DFT results

At the DFT (PBE) level, In1 N3 Sc1 Y1 [#156] shows a static ε_r of 51. At the DFT-LDA level, I1 Li1 [#225] (-3% biaxial strain in the (001) plane) shows a static ε_r of 14. As measured, unstrained I1 Li1 (Fm-3m) has a static permittivity of 16.85. At the PBE+D3(BJ) level, ordered Hf₀.₅Zr₀.₅S₂ [#10] (+1% biaxial strain in the (100) plane) (remark: doubtful) shows a static ε_r of 34. At the DFT (PBEsol) level, Br1 Cd1 S2 Sb1 [#12] (-1.5% uniaxial strain along [100]) shows a static ε_r of 42. At the DFT (PBEsol) level, wurtzite ZnSe (remark: doubtful) shows a static ε_r of 10. As measured, ZnSe (F-43m) has a static permittivity of 9.1 (clamped). At the PBE+D3(BJ) level, ordered W₀.₅Mo₀.₅S₁.₅Se₀.₅ [#156] (-3% biaxial strain in the (0001) plane) shows a static ε_r of 13. At the DFT (PBEsol) level, MgO [F-43m] shows a static ε_r of 6. When MgO (Fm-3m) is measured, the static permittivity is 9.65. According to DFT (PBEsol), matlockite-type PbFBr (on the lattice of PbFCl) has a static ε_r of 25. At the DFT (PBEsol) level, wurtzite CdS [P63mc] (-1.6% uniaxial strain along [11-20]) (remark: doubtful) shows a static ε_r of 10. In the lab, unstrained CdS (P63mc) shows a static permittivity of 9.02 (300 K, for shear acoustic mode). At the DFT (PBEsol) level, layered LiNbO₂ (+1% biaxial strain in the (11-20) plane) shows a static ε_r of 15. At the DFT (PBEsol) level, F6 K2 Ti1 [#164] (+4.5% shear strain between [11-20] and [1-100]) shows a static ε_r of 10. According to DFT (PBE), Al3 Ga1 In2 N6 [#156] (at 10 GPa) (remark: doubtful) has a static ε_r of 10. At the DFT (PBE) level, Ba2 Ca1 Mo1 O6 [#87] shows a static ε_r of 34. According to r2SCAN meta-GGA, cubic perovskite RbCaF₃ (remark: doubtful: two programs disagree under PBEsol) has a static ε_r of 13. According to DFT (PBE), Bi1 Li2 Nb1 O6 [#148] (+2.25% biaxial strain in the (0001) plane) has a static ε_r of 71. According to PBE+D3(BJ), ordered ZrNCl₀.₅Br₀.₅ [#25] (+1.6% biaxial strain in the (001) plane) has a static ε_r of 20. At the DFT (PBEsol) level, WZ AlAs (+3.6% biaxial strain in the (10-10) plane) (remark: doubtful) shows a static ε_r of 12. In the lab, unstrained AlAs (F-43m) shows a static permittivity of 10.6. According to DFT (PBEsol), w-BN [#186] (+3% biaxial strain in the (0001) plane, other dimensions held) has a static ε_r of 7. Experiment gives unstrained BN (cubic) a static permittivity of 7.1 (polycrystal, 298 K, hot-pressed compact of crystallites, infrared reflectivity oscillator analysis). According to DFT (PBE), La2 O6 Sc1 Y1 [#156] has a static ε_r of 28. At the DFT (PBE) level, C5 Si4 Zr1 [#160] (remark: doubtful) shows a static ε_r of 16. According to DFT (PBEsol), GaAlB2N4 [Cm] has a static ε_r of 10. According to DFT (PBE), 4H-SiC [P63mc] (+1.2% biaxial strain in the (0001) plane) has a static ε_r of 11. Measurements on unstrained SiC (4H, P63mc) find a static permittivity of 9.7 (300 K). According to DFT (PBE), ordered PbHf₀.₅Ti₀.₅O₃ [#99] (+1.5% biaxial strain in the (100) plane, other dimensions held) has a static ε_r of 101. At the DFT (PBEsol) level, vacancy-ordered double perovskite Cs₂TeCl₆ [#225] (+1% biaxial strain in the (001) plane) shows a static ε_r of 8.